Calculated properties

r2SCAN+rVV10 run on amorphous Si3N4 with 4.3 NH2 and 4.3 NH per nm², reaction Mo(C6H6)2 → Mo(C6H6)* + C6H6 at a full inhibitor layer of acetic acid (bound by AcOH + NH2* → C2H3O2* + NH3; 4.3 per nm²), 1.16 nm² cell (remark: not checked against measurements; from a constrained structure, not a true saddle; its edge-sharing tetrahedra may be unusually reactive; one patch of a glass that a learned potential made; the slab has a lower form; the true top may be higher) finished: surface reaction barrier starting from the adsorbed state = 1.22 eV
transition-state theory on optB88-vdW//r2SCAN+rVV10 run on amorphous SiO2 film surface with an areal OH density of 4.1/nm², reaction AsH3 → AsH2* + H* (with the H going to the surface's O, opening one of the surface's Si-O bonds), 1.45 nm² supercell, gas pressure 10 Pa (remark: r2SCAN+rVV10 missed its lab check on sticking probabilities; one patch of a glass that a learned potential made; the product can fall back, so it assumes a further step that takes 1 s; the slab has a lower form) finished: log10 of the site-normalised net rate (s⁻¹) at 150 °C, parallel reactions not considered = -20.2, log10 of the site-normalised net rate (s⁻¹) at 250 °C, parallel reactions not considered = -18.2, log10 of the site-normalised net rate (s⁻¹) at 350 °C, parallel reactions not considered = -17.0, log10 of the site-normalised net rate (s⁻¹) at 450 °C, parallel reactions not considered = -16.1
LDA run on monoclinic P21/c HfO2 co-doped with Gd (3.12%) and Ta (3.12%) on the cation sublattice, zero stress, one Hf30GdTaO64 special quasirandom structure (SQS) finished: mean static dielectric constant at fixed strain = 17.8, smallest principal value of ε_r^S (static) = 14.4, second-largest principal static permittivity at constant strain = 18.5, largest principal low-frequency dielectric constant, clamped (fixed strain) = 20.5
binary-encounter-Bethe (BEB) theory on Hartree-Fock orbitals with an ωB97M-V threshold run on gaseous AlH3(NMe3), name: trihydrido(trimethylamine)aluminium (remark: not checked against measurements) finished: total ionisation cross section σ_ion for 10 eV electrons = 0.0898 Å², total ionisation cross section σ_ion for 12 eV electrons = 0.971 Å², total ionisation cross section σ_ion for 15 eV electrons = 2.45 Å², total ionisation cross section σ_ion for 20 eV electrons = 5.66 Å², total ionisation cross section σ_ion for 30 eV electrons = 10.3 Å², total ionisation cross section σ_ion for 50 eV electrons = 13.9 Å²
r2SCAN+rVV10 run on clean SrO-terminated (001) surface of tetragonal SrTiO3, etch step *OH + *OH → *O + H2O(g) (H2O forming from OH and a neighbouring OH; once the site has reacted with 2 HBr), surface unit cell of 1.21 nm² (remark: not checked against measurements; a higher saddle may lie on the way; the initial surface may have a lower form; the product is barely a minimum; the saddle covers only a later part of the step; the saddle covers only part of the step) finished: E_TS − E_products(ads) = 0.01 eV
r2SCAN with HSE06 band edges run on triclinic ordered Hf0.5Zr0.5O2 in P-1, Cr(Zr), alloy with an ordered atomic arrangement (remark: this method missed its lab check) finished: maximum stable charge state = 2 e, lowest stable charge state q = -2 e
r2SCAN run on rhombohedral Al2 O3 in R-3c, α-Al2O3 structure type, tensile axis ∥ [2-1-13], other σ_ij = 0 finished: d(Al–O) of the most stretched bond at tensile strain ε = 10% = 2.327 angstrom, d(Al–O) of the most stretched bond at tensile strain ε = 10.6% = 2.376 angstrom, d(Al–O) of the most stretched bond at tensile strain ε = 11.2% = 2.430 angstrom, d(Al–O) of the most stretched bond at tensile strain ε = 12.5% = 2.496 angstrom
r2SCAN run on a-In–Ga–Zn–O with cation ratio In:Ga:Zn = 1:3:2, O atom (bonded to 1 In, 2 Ga and 1 Zn; 2.74 Å from the defect) at interstitial H (charge -1; as a hydroxyl; nearest metals Zn at 2.4 Å, Zn at 2.5 Å, Ga at 2.5 Å, Zn at 2.8 Å and In at 3.1 Å) (remark: not checked against measurements; a learned potential made the glass; metals trap two of the electrons, and in HSE06 such forms are almost never as stable as charge +1; includes a lasting rearrangement of the glass; without the cell's charged background, about 0.2 eV higher per unit of positive charge; with the core hole its sign may differ) finished: O 1s XPS binding energy shift (initial-state approximation) referenced to the mean of all O sites in the defect-free film = 0.32 eV, defect-induced initial-state shift in the O 1s binding energy of the same atom = 0.11 eV
r2SCAN+rVV10 run on ZrO2:In (6.25 cat%) in the monoclinic P21/c phase with compensating V_O on 1.56% of sites, lattice-matched to the polar phase's (001) plane under -2% biaxial strain, own minimum-energy orientation, cation disorder from a single Zr30In2O63 SQS finished: monoclinic β angle = 97.8 degrees, V per cation = 34.17 Å^3, average biaxial film stress σ_f (compressive negative) = -9.0 GPa
r2SCAN on r2SCAN+rVV10 geometries run on Si(100)-(2×1), with one Br on each dimer atom finished: high-frequency relative permittivity in the thickness direction at mid-thickness of a thin slab = 11.3
r2SCAN-D4//PBE0-D3(BJ) run on gas-phase reaction [InMe2I]2 → 2 InMe2I finished: Δ_dissH(298 K) = 113.6 kJ mol⁻¹
r2SCAN on HSE06 geometries run on monoclinic HfO2 in P21/c, Sn on Hf's site, charge -1, spin 1/2, about C1 symmetry, nucleus: O with 3 Hf at 2.12 to 2.19 Å and 1 Sn at 2.31 Å, 2.31 Å from the atom with the most spin (remark: this charge is never the stable one) finished: electric quadrupole interaction constant eQV_zz/h of O-17 = -0.85 MHz, site spin magnetisation (Voronoi-cell integration) = 0.091 electrons
PBE0-D3(BJ)//ωB97X-D3(BJ) run on electron-impact production of H⁺ from gaseous CrH with neutral Cr and 2 free electrons in the final state (remark: not checked against measurements) finished: thermodynamic threshold (T = 0 K) = 15.71 eV
rev-vdW-DF2 run on Al(CH3CH(CH2)CH3)2(Cp)* → Al(CH3CH(CH2)CH3)2* + (Cp)* on the Al/Rh-terminated RhAl(110) surface (remark: this method puts whole depositions too far uphill) finished: surface reaction energy ΔE, each adsorbate in its own cell = -0.31 eV
scalar-relativistic PBE0 run on Fe–W pair (neutral atoms, isolated), lowest state identified, atoms colliding head-on, vs. initial relative kinetic energy (remark: not checked against measurements; lacks spin-orbit coupling, which matters here) finished: distance of closest approach at 1 eV = 1.711 angstrom, distance of closest approach at 3 eV = 1.598 angstrom, distance of closest approach at 10 eV = 1.430 angstrom, distance of closest approach at 30 eV = 1.255 angstrom, distance of closest approach at 100 eV = 1.041 angstrom
ωB97X-D3(BJ) run on intermediate of the gas-phase ligand exchange Ti(N(CH3)2)4 + AlH(CH3)2 → TiH(N(CH3)2)3 + Al(N(CH3)2)(CH3)2, spin singlet, original and newly formed bonds coexisting finished: aluminum–nitrogen distance for the bond that the reaction forms = 1.93 angstrom, Al-N Mayer bond order (bond formed by the reaction) = 0.57
ωB97M-V//r2SCAN+rVV10 run on MgCl2(10-14), reaction MgI2* → Mg vacancy + MgI2(g) at a top Mg atom (originally bonded to 5 Cl), 1.56 nm² cell (remark: not checked against measurements) finished: desorption energy of the etching product = 3.06 eV
optB88-vdW//rev-vdW-DF2 run on reaction Ir(EtCp)(chd)* → Ir(cyclo[C(CHCH3)CHCHCHCH])(chd)* + H* on Ir(111) precovered with 5.0 O per nm², 1.61 nm² cell, chd: 1,3-cyclohexadiene (remark: the same calculation in rev-vdW-DF2 missed its lab check on clean surfaces' barriers; any barrier to entering the layer is left out) finished: transition-state energy relative to the gas-phase reactant = -0.68 eV
PBEsol run on cubic Mo in Im-3m, adsorbed F* on the (110) facet, F adsorbed at the step and coordinated to 1 Mo in the edge row, on unreconstructed stepped (5 4 -1) with 11.5 Å terraces and steps parallel to [1-11], one F every 8.1 Å along the step (remark: not checked against measurements; on a coarse k-mesh; may be a saddle) finished: energy above the most favorable binding site at the step = 0.45 eV
r2SCAN with a full core hole run on a-In–Ga–Zn–O with cation ratio In:Ga:Zn = 3:1:2, O atom (neighbours Zn at 1.93 Å (which has 5 O), In at 2.10 Å (6 O), In at 2.16 Å (5 O), In at 2.21 Å (5 O)), undefected host, quenched structure no. 3, broadening width 1 eV, energies corrected to reproduce the experimental peak in ZnO (remark: such values missed their lab check; a learned potential made the glass) finished: X-ray absorption onset E_onset at the O K edge (0.25 Mb criterion) = 531.88 eV, O K-edge XAS intensity-weighted average energy (IWAE, 528–548 eV) = 538.74 eV, photon energy of the 1st of 4 absorption maxima at the oxygen K edge = 533.3 eV, absorption peak position E_peak at the O K edge (peak 2 of 4) = 535.1 eV, energy of the 3rd of 4 peaks in the O K-edge XAS spectrum = 539.4 eV, energy of the 4th of 4 peaks in the oxygen K-edge X-ray absorption spectrum = 544.4 eV
LAK run on O on N's site in a stack of monoclinic ZrO2(010) between TiN(001) electrodes with 5.5 more O per nm², electrode site coordinated to 6 Ti, 4.3 Å in from interface 1, density per area 9.2×10¹³ cm⁻² (remark: one site in one model; not checked against measurements) finished: defect formation energy, E_F set by the metal electrode, μ from the total energies of the O2 and N2 molecules = -1.67 eV
r2SCAN with semicore states run on amorphous InGaZnO4 generated with a cooling rate of 270 K/ps, O atom (bonded to 3 In at 2.04 to 2.15 Å), quenched structure 8, no defects (remark: such values missed their lab check; a learned potential made the glass) finished: ¹⁷O quadrupolar coupling constant C_Q = 4.27 MHz
PBEsol + Boltzmann transport with a constant mean free path run on V2Al5Ge5 in Cmcm, r2SCAN structure, axes a < c < b (remark: the same calculation in r2SCAN missed its lab check; the mean Hall coefficient's sign depends on the scattering that is assumed) finished: ordinary low-field Hall coefficient R_H for B ∥ a at 295 K (negative for electrons) = 0.808 ×10⁻¹⁰ m³/C, low-field Hall coefficient R_0 for H ∥ b at T = 295 K = -4.88 ×10⁻¹⁰ m³/C, ordinary weak-field Hall coefficient at 295 K with the field along the c axis (negative for electron-like carriers) = 3.10 ×10⁻¹⁰ m³/C, orientation-averaged normal Hall coefficient at 295 K (low field, negative for n-type conduction) = -0.324 ×10⁻¹⁰ m³/C
r2SCAN+rVV10//rev-vdW-DF2 run on the reaction CH2NH* → CHNH* + H* on Si-terminated Mo5Si3(110) (remark: the same calculation in rev-vdW-DF2 missed its lab check) finished: reaction barrier measured from the adsorbed reactant = 1.22 eV, transition-state energy relative to the gas-phase reactant = -1.22 eV